DFT results

- nitrided SiO2 on 4H-SiC(11-20), Si atom (bonded to 4 C at 1.85 to 1.96 Å; 3.0 Å from the defect's centre; 5.3 Å into the 4H-SiC from the other interface) at interstitial H (charge +1; 7.3 Å into the 4H-SiC from the interface) in a stack: HSE06 ΔSCF (remark: atoms' shifts narrowly missed their lab check; one small model of the interface; the frozen core made Si's shifts 12% too large in test molecules) E_B(Si 2p) − ⟨E_B⟩(Si 2p inside defect-free 4H-SiC) 0.98 eV
- a-Hf0.5Zr0.5O2-coated a-SiO2, Si atom (bonded to 3 O at 1.53 to 1.55 Å; 2.0 Å from the defect's centre; 3.5 Å into the amorphous SiO2 from the interface) at an O vacancy (charge +2; 3.1 Å into the amorphous SiO2 from the interface) in a stack: HSE06 ΔSCF (remark: atoms' shifts narrowly missed their lab check; one small model of the interface; includes a wider rearrangement of the stack; the frozen core made Si's shifts 12% too large in test molecules) Si 2p chemical shift relative to the same atom in the absence of the defect 2.06 eV
- HfO2/SiO2 gate stack on Si(001), Si atom (bonded to 1 O at 1.65 Å and 3 Si at 2.33 to 2.37 Å; bonded to the added O; 1.9 Å into the Si from the Si/SiO2 interface at the channel's upper face) at interstitial O (charge 0; 0.8 Å into the Si from the Si/SiO2 interface at the channel's upper face) in a stack: HSE06 ΔSCF (remark: atoms' shifts narrowly missed their lab check; one small model of the interface; the frozen core made Si's shifts 12% too large in test molecules) Si 2p chemical shift relative to the same atom in the absence of the defect 0.74 eV
- SiO2/Si(110) interface, Si atom (bonded to 1 O at 1.66 Å and 3 Si at 2.35 to 2.39 Å; 5.2 Å from the defect's centre; 1.0 Å into the Si from the interface) at interstitial H (charge -1; 1.3 Å into the amorphous SiO2 from the interface) in a stack: PBEsol ΔSCF on HSE06 geometries (remark: atoms' shifts narrowly missed their lab check; one small model of the interface; the frozen core made Si's shifts 12% too large in test molecules) BE(Si 2p) − mean BE(Si 2p inside defect-free Si) 0.55 eV, initial-state part of ΔE_B(Si 2p) w.r.t. the mean E_B of interior sites in the Si with the defect absent 0.19 eV, final-state contribution to the Si 2p core-level shift relative to the mean line inside defect-free Si 0.36 eV
- 4H-SiC, V_C–Sc_Si center, 4H polytype, charge +1, on the C site with 4 Si at 1.88 to 1.90 Å and the Si site with 4 C at 1.88 to 1.89 Å, atom: Si with 3 C at 1.83 to 1.86 Å, 2.0 Å from the defect: PBEsol ΔSCF on r2SCAN geometries (remark: such values missed their lab check; the frozen core may make Si's shifts 10 to 20% too large) Si 2p binding energy shift with respect to the corresponding site in the pristine bulk 0.53 eV, Si 2p core-level binding energy shift relative to the average over Si sites in the perfect crystal 0.51 eV
- SiO2 on Si0.75Ge0.25(001) strained to Si, Si atom (bonded to 1 H at 1.70 Å, 3 Si at 2.32 to 2.33 Å and 1 Ge at 2.56 Å; bonded to the added H; 7.7 Å into the Si0.75Ge0.25 from the interface) at interstitial H (charge -1; 8.7 Å into the Si0.75Ge0.25 from the interface) in a stack: PBEsol ΔSCF on HSE06 geometries (remark: atoms' shifts narrowly missed their lab check; one small model of the interface; the alloy is an ordered stand-in; the frozen core made Si's shifts 12% too large in test molecules) Si 2p chemical shift relative to the same atom in the absence of the defect -0.45 eV, initial-state component of the Si 2p CLS vs. the same atom in the defect-free cell -0.48 eV, final-state (screening) contribution to the Si 2p binding energy shift relative to the same atom in the defect-free structure 0.03 eV
- coherent epitaxial Si0.75Ge0.25 film on Si(001), Si atom (bonded to 3 Si at 2.36 to 2.43 Å; 2.1 Å from the defect's centre; 7.5 Å into the Si from the other interface) at a Si vacancy (charge -2; 7.5 Å into the Si from the interface) in a stack: PBEsol ΔSCF on HSE06 geometries (remark: atoms' shifts narrowly missed their lab check; one small model of the interface; the frozen core made Si's shifts 12% too large in test molecules; includes this model's interface dipole) Si 2p XPS peak shift towards higher binding energy from the mean peak position inside defect-free Si0.75Ge0.25 -0.80 eV, Si 2p core-level shift in the initial-state approximation, relative to the average for atoms inside the Si0.75Ge0.25 in the absence of the defect -0.64 eV, Si 2p core-level shift due to final-state screening, measured from the interior average of the Si0.75Ge0.25 with the defect absent -0.16 eV
- HfO2 with an interfacial layer of SiO2 on Si0.75Ge0.25(001) strained to match silicon, Si atom (bonded to 1 F at 1.63 Å, 1 O at 1.65 Å, 1 Si at 2.35 Å and 1 Ge at 2.43 Å; bonded to the added F; 0.3 Å into the Si0.75Ge0.25 from the Si0.75Ge0.25/SiO2 interface at the channel's upper face) at an O vacancy with added 2 F (charge 0; 0.2 Å into the Si0.75Ge0.25 from the Si0.75Ge0.25/SiO2 interface at the channel's upper face) in a stack: r2SCAN ΔSCF on HSE06 geometries (remark: atoms' shifts narrowly missed their lab check; one small model of the interface; the alloy is an ordered stand-in; the frozen core made Si's shifts 12% too large in test molecules) Si 2p XPS peak shift towards higher binding energy from the mean peak position inside defect-free Si0.75Ge0.25 2.25 eV
- HfO2/SiO2 on Si0.5Ge0.5(001) strained to Si, Si atom (bonded to 3 O at 1.62 to 1.67 Å and 1 Si at 2.50 Å; 1.4 Å from the defect's centre; 2.4 Å into the amorphous SiO2 from the Si0.5Ge0.5/SiO2 interface at the channel's upper face) at an O vacancy (charge 0; 2.3 Å into the amorphous SiO2 from the Si0.5Ge0.5/SiO2 interface at the channel's upper face) in a stack: PBEsol ΔSCF on HSE06 geometries (remark: atoms' shifts narrowly missed their lab check; one small model of the interface; the alloy is an ordered stand-in; the frozen core made Si's shifts 12% too large in test molecules; includes this model's interface dipole) Si 2p XPS peak shift towards higher binding energy from the mean peak position inside defect-free Si0.5Ge0.5 2.80 eV, Si 2p core-level shift in the initial-state approximation, relative to the average for atoms inside the Si0.5Ge0.5 in the absence of the defect 1.33 eV, Si 2p core-level shift due to final-state screening, measured from the interior average of the Si0.5Ge0.5 with the defect absent 1.47 eV
- monoclinic HfO2(001)/amorphous SiO2 stack, Si atom (bonded to 3 O at 1.63 to 1.66 Å and 1 Si at 2.47 Å; 1.4 Å from the defect's centre; 5.7 Å into the amorphous SiO2 from the interface) at an O vacancy (charge 0; 4.9 Å into the amorphous SiO2 from the interface) in a stack: HSE06 ΔSCF (remark: atoms' shifts narrowly missed their lab check; one small model of the interface; the frozen core made Si's shifts 12% too large in test molecules) Si 2p chemical shift relative to the same atom in the absence of the defect -0.63 eV
- Si3N4/Al0.25Ga0.75N stack with interfaces on the polar Al0.25Ga0.75N faces, Si atom (bonded to 3 N at 1.76 to 1.83 Å and 1 Si at 2.58 Å; 1.3 Å from the defect's centre; 3.3 Å into the amorphous Si3N4 from the interface at the N face (000-1) of Al0.25Ga0.75N) at an N vacancy (charge +1; 4.0 Å into the amorphous Si3N4 from the interface at the N face (000-1) of Al0.25Ga0.75N) in a stack: HSE06 ΔSCF (remark: atoms' shifts narrowly missed their lab check; one small model of the interface; the frozen core made Si's shifts 12% too large in test molecules) ΔE_B(Si 2p) referenced to the average line position inside the a-Si3N4 layer without the defect -0.42 eV
- Si4O5N2/Si(001) interface, Si atom (bonded to 3 O at 1.59 to 1.63 Å and 1 N at 1.72 Å; 3.0 Å from the defect's centre; 0.9 Å into the amorphous Si4O5N2 from the interface) at an N vacancy (charge 0; spin moment 1 μB; 3.0 Å into the amorphous Si4O5N2 from the interface) in a stack: r2SCAN ΔSCF on HSE06 geometries (remark: atoms' shifts narrowly missed their lab check; one small model of the interface; the mean of any spin-split line; atoms move off their sites; the frozen core made Si's shifts 12% too large in test molecules) Si 2p chemical shift relative to the same atom in the absence of the defect 0.41 eV
- ZrO2/SiO2 on Si(001), Si atom (bonded to 3 O at 1.62 to 1.67 Å and 1 Si at 2.51 Å; 1.4 Å from the defect's centre; 2.4 Å into the amorphous SiO2 from the Si/SiO2 interface at the channel's upper face) at an O vacancy (charge 0; 2.2 Å into the amorphous SiO2 from the Si/SiO2 interface at the channel's upper face) in a stack: HSE06 ΔSCF (remark: atoms' shifts narrowly missed their lab check; one small model of the interface; the frozen core made Si's shifts 12% too large in test molecules) Si 2p chemical shift relative to the same atom in the absence of the defect -0.67 eV
- Si3N4 on Si(001), Si atom (bonded to 1 N at 1.82 Å and 2 Si at 2.36 to 2.45 Å; 3.2 Å from the defect's centre; 1.0 Å into the Si from the interface) at an N vacancy with added H (charge 0; 0.3 Å into the amorphous Si3N4 from the interface) in a stack: HSE06 ΔSCF (remark: atoms' shifts narrowly missed their lab check; one small model of the interface; atoms move off their sites; the frozen core made Si's shifts 12% too large in test molecules) Si 2p chemical shift relative to the same atom in the absence of the defect -0.77 eV
- zircon-type ZrSiO4, H_i–La_Zr center, charge 0, atom: Si with 4 O at 1.58 to 1.70 Å, 2.2 Å from the defect: r2SCAN ΔSCF (remark: such values missed their lab check; the frozen core may make Si's shifts 10 to 20% too large) change in silicon 2p binding energy from its perfect-crystal value 0.45 eV, Si 2p initial-state CLS vs. defect-free bulk 0.38 eV, final-state term of the Si 2p CLS (referenced to the defect-free bulk) 0.07 eV